α-cristobalite SiO2(101) with 4.9 single silanols per nm², band of the C-C stretch of CH2 bonded to two C (mixed with the bend of CH bonded to two C and Ru; one mode per cell) at the reacting site after the step Ru(chd)(CO)3 → Ru(chd)(CO)2* + CO (chd = 1,3-cyclohexadiene), 1.6 nm² cell; DFT-PBEsol (remark: the product may have lower forms); mean length of the stretching bonds: 1.524 Å